- Fe2Al [P-3m1], (0001) surface, 7.6 Å film: DFT-r2SCAN surface energy 2.70 J/m²
- Bi2Al4O9 [Pbam]: DFT-HSE06 (remark: doubtful: it includes the strain energy of another functional's geometry) formation energy -2.50 eV per atom
- tetragonal Ge3NiSr [I4mm, no. 107]: PBEsol+DMFT largest lasting moment of a d shell in the paramagnet 0.033 μB, largest instantaneous moment of a d shell 0.968 μB
- monoclinic Cs2Se4SrZn2 [C2/m, no. 12], (010) facet, 4.2 Å thick: MS0 (remark: doubtful: it includes the strain energy of another functional's geometry) surface energy 0.35 J/m²
- Nb4Cu3 [Cmmm], Mo substituting for Nb (15-fold site), 1 in 16: optPBE-vdW density of states within about 0.4 eV of the Fermi level 0.909 states/eV per atom
- orthorhombic calcium orthostannate [Pbam, no. 55], selenium replacing tin, on 1 of 4 sublattice sites: DFT-HSE06 calculated widest gap near the Fermi level 3.666 eV, calculated gap between filled and empty levels 3.666 eV [observed: undoped Ca2SnO4 (Pbam): band gap = 5.05 eV]
- monoclinic strontium metavanadate [C2/m, no. 12], (110) facet, 10.0 Å thick: SCAN+rVV10 (remark: doubtful: it includes the strain energy of another functional's geometry) surface energy 0.68 J/m²
- triclinic O6Sr2TaZr [P-1, no. 2]: DFT-PBEsol density of states within about 0.4 eV of the Fermi level 0.224 states/eV per atom
- rhombohedral C3W2Zr2 [R-3m, no. 166], (11-20) facet, 4.7 Å thick: DFT-r2SCAN surface energy 3.17 J/m²
- orthorhombic MgSnSr [Pnma, no. 62], (100) facet, 4.0 Å thick: DFT-r2SCAN mean distance to the nearest neighbour 3.150 Å, distance between the film's outermost nuclei 2.614 Å, shortest distance between two atoms 2.996 Å
- iron metagermanate clinopyroxene, (001) facet, 5.0 Å thick: DFT-HSE06 net magnetic moment 0.80 μB per atom
- orthorhombic Au3LaSr [Cmcm, no. 63], (001) facet, 6.9 Å thick: DFT-r2SCAN mean distance to the nearest neighbour 2.943 Å, distance between the film's outermost nuclei 4.695 Å, shortest distance between two atoms 2.722 Å
- LaPdGeN [P4/nmm], (100) surface, 5.9 Å film: HISS work function 2.98 eV
- tetragonal Mo5Ta4 [I4/mmm, no. 139]: EAM (force field) bulk modulus 232 GPa
- tetragonal AlNbTiW [P4mm, no. 99], (110) facet, 9.2 Å thick: TM calculated band gap 0.00 eV
- trigonal Ag2AuIn [P3m1, no. 156], (11-20) facet, 6.0 Å thick: DFT-r2SCAN (remark: doubtful) density of states within about 0.2 eV of the Fermi level 0.350 states/eV per atom
- orthorhombic Pd2W [Immm, no. 71], (100) facet, 6.9 Å thick: DFT-HSE06 calculated band gap 0.00 eV
- ScHfCo4 [F-43m]: DFT-r2SCAN density of states within about 0.4 eV of the Fermi level 1.227 states/eV per atom
- rhombohedral ordered Mg0.25Hg0.75Se0.25Te0.75 [R3m, no. 160], (11-20) facet, 11.3 Å thick: DFT-PBEsol electron affinity 4.49 eV
- Zr2Ti3Ge4 [P21/c], (010) surface, 10.3 Å film: HSEsol density of states within about 0.2 eV of the Fermi level 0.496 states/eV per atom
- monoclinic Au2CuPd2 [C2/m, no. 12], (110) facet, 7.1 Å thick: DFT-PBEsol density of states within about 0.2 eV of the Fermi level 0.603 states/eV per atom
- monoclinic AlGaO3 [Cm, no. 8], nitrogen replacing oxygen (site 1 of 9), on 1 of 27 sublattice sites: DFT-HSE06 (remark: doubtful: it includes the strain energy of another functional's geometry) substitution energy 4.79 eV
- monoclinic ordered Ta0.25Nb0.75NO [C2, no. 5]: DFT-PBEsol hole mass (harmonic mean over directions) 0.491 m_e, shear modulus (Hill average) 64.48 GPa, Young's modulus (Hill average) 174.6 GPa, highest zone-centre vibration of the computed cell 894.8 cm⁻¹, energy of mixing from TaNO and NbNO in the I41md structure 0.143 meV/atom, Poisson's ratio (Hill average) 0.354
- NbNi [P4/mmm], (101) surface, 13.2 Å film: DFT-PBEsol work function 4.73 eV
- monoclinic Ca3Ge4Pt2Rh2 [C2/m, no. 12], indium replacing germanium (3-fold site), on 1 of 12 sublattice sites: AM05 (remark: doubtful: it includes the strain energy of another functional's geometry) substitution energy 0.74 eV
- trigonal lutetium trihydride, neutral vacant hydrogen site (next to 9 H and 3 Lu), simulation box of 24 atoms: CAM-B3LYP (remark: doubtful: the moment doesn't fit the electron count, so bands are partly filled on this k-mesh) calculated widest gap near the Fermi level 0.201 eV, calculated gap between filled and empty levels 0.000 eV, net spin moment of the cell 0.750 μB, largest spin moment on one atom 0.116 μB
- orthorhombic FePt2V [Pmmn, no. 59], (001) facet, 9.4 Å thick: DFT-PBEsol (remark: doubtful) surface energy 2.25 J/m²
- trigonal AgAl3NiPt [P3m1, no. 156], (11-20) facet, 8.6 Å thick: DFT-r2SCAN density of states within about 0.2 eV of the Fermi level 0.401 states/eV per atom
- rhombohedral Au3BaSi [R3m, no. 160], (11-20) facet, 13.5 Å thick: HSE03 (remark: doubtful: the cells may differ in a second way, such as a distortion that only some of them made, so their differences needn't come from the stated change) density of states within about 0.2 eV of the Fermi level 0.379 states/eV per atom
- trigonal Ba3Hf2O9Sc [P-3m1, no. 164], tin replacing hafnium, on 1 of 4 sublattice sites: DFT-PBEsol (remark: doubtful: two programs disagree under PBEsol) substitution energy 5.35 eV
- monoclinic ordered K1.5Na0.5ZnSn [Pm, no. 6], cesium replacing potassium (site 3 of 3), on 1 of 12 sublattice sites: DFT-PBEsol substitution energy 0.02 eV
- hexagonal Au5Ta [P-62m, no. 189], (10-10) facet, 4.3 Å thick: DFT-PBEsol surface energy 1.55 J/m²